{"formula": "C-doped Al₇Ga₂₉N₃₆", "xc": "VASP (HSE06 on PBE+U geometries)", "level above the valence edge [eV]": 1.086, "luminescence energy [eV]": 2.16, "radiative electron capture coefficient [10⁻¹³ cm³/s]": 0.423}
{"formula": "C-doped Ga₃₂In₄N₃₆", "xc": "VASP (PBE+U)", "level above the valence edge [eV]": 0.7991, "log10 of the hole capture coefficient [cm³/s]": -5.92, "DLTS peak temperature [K]": 345, "luminescence energy [eV]": 1.61}